First-principles data

* Ti at a Σ = 19 (116)[1-10] symmetric tilt GB in body-centred cubic Mo, substituting for Mo 3.3 Å from the boundary plane, one solute atom per 0.61 nm²: DFT (r2SCAN) (remark: this method missed its lab check) solute segregation energy, referenced to a substitutional site in bulk Mo (negative values favour segregation) 0.08 eV